Calculated properties

[r2SCAN meta-GGA] MgZrIn2 [I4/mmm]: Zr-4d N(EF) per eV per Zr atom = 1.11, In-5s N(EF) per eV per In atom = 0.029, In-5p N(EF) per eV per In atom = 0.30
[r2SCAN meta-GGA] Pd3CuGa [Cmcm]: Pd-4d N(EF) per eV per Pd atom = 0.20, Cu-3d N(EF) per eV per Cu atom = 0.12, Ga-4s N(EF) per eV per Ga atom = 0.054, Ga-4p N(EF) per eV per Ga atom = 0.31
[r2SCAN meta-GGA] HoNiGa2 [Cmcm]: Ho-5d N(EF) per eV per Ho atom = 0.55, Ni-3d N(EF) per eV per Ni atom = 0.30, Ga-4s N(EF) per eV per Ga atom = 0.021, Ga-4p N(EF) per eV per Ga atom = 0.24
[r2SCAN+rVV10] VMo2Te6 [C2/m]: V-3d N(EF) per eV per V atom = 0.99, Mo-4d N(EF) per eV per Mo atom = 0.32, Te-5s N(EF) per eV per Te atom = 0.007, Te-5p N(EF) per eV per Te atom = 0.26
[r2SCAN meta-GGA] La2Rh4GeAs3 [P-4m2]: As-4p N(EF) per eV per As atom = 0.35
[r2SCAN+rVV10] MnVSe4 [C2/m]: Mn-3d N(EF) per eV per Mn atom = 0.095, V-3d N(EF) per eV per V atom = 0.75, Se-4p N(EF) per eV per Se atom = 0.24
[r2SCAN meta-GGA] Zr2CrNiIr2Al2 [P-4m2]: Zr-4d N(EF) per eV per Zr atom = 0.16, Cr-3d N(EF) per eV per Cr atom = 0.19, Ni-3d N(EF) per eV per Ni atom = 0.47, Ir-5d N(EF) per eV per Ir atom = 0.14, Al-3p N(EF) per eV per Al atom = 0.11
[r2SCAN meta-GGA] Hf6O [R-3]: Hf-5d N(EF) per eV per Hf atom = 0.27, O-2p N(EF) per eV per O atom = 0.006
[r2SCAN meta-GGA] Sr2Pd6AuGe [C2/m]: Sr-4d N(EF) per eV per Sr atom = 0.19, Pd-4d N(EF) per eV per Pd atom = 0.21, Au-5d N(EF) per eV per Au atom = 0.069, Ge-4s N(EF) per eV per Ge atom = 0.062, Ge-4p N(EF) per eV per Ge atom = 0.55
[r2SCAN meta-GGA] CrAu3 [I4/mmm]: Cr-3d N(EF) per eV per Cr atom = 0.20, Au-5d N(EF) per eV per Au atom = 0.043
[r2SCAN meta-GGA] Mg2CrRh5B2 [P4/mbm]: Cr-3d N(EF) per eV per Cr atom = 0.52, Rh-4d N(EF) per eV per Rh atom = 0.29, B-2p N(EF) per eV per B atom = 0.11
[r2SCAN meta-GGA] Pt7Ag5 [Pmm2]: Pt-5d N(EF) per eV per Pt atom = 1.01, Ag-4d N(EF) per eV per Ag atom = 0.078
[r2SCAN meta-GGA] Co6Ga5 [C2/m]: Co-3d N(EF) per eV per Co atom = 0.38, Ga-4s N(EF) per eV per Ga atom = 0.028, Ga-4p N(EF) per eV per Ga atom = 0.16
[r2SCAN meta-GGA] MgMnRu2 [P4/mmm]: Mn-3d N(EF) per eV per Mn atom = 0.35, Ru-4d N(EF) per eV per Ru atom = 0.52
[r2SCAN meta-GGA] Heusler DyPd2In: Dy-5d N(EF) per eV per Dy atom = 0.61, Pd-4d N(EF) per eV per Pd atom = 0.23, In-5s N(EF) per eV per In atom = 0.046, In-5p N(EF) per eV per In atom = 0.61
[r2SCAN meta-GGA] Ca2Zn2Ga [C2/m]: Ca-3d N(EF) per eV per Ca atom = 0.56, Zn-3d N(EF) per eV per Zn atom = 0.010, Ga-4s N(EF) per eV per Ga atom = 0.024, Ga-4p N(EF) per eV per Ga atom = 0.70